First-principles data

r2SCAN meta-GGA predicts that B3CaPd6 [P-6m2, no. 187] has a magnetic moment of 0.00 μB/atom.
r2SCAN meta-GGA predicts that ErZnF5 [C2/c] (remark: 4f moments left out) has a magnetic moment of 0.00 μB/atom.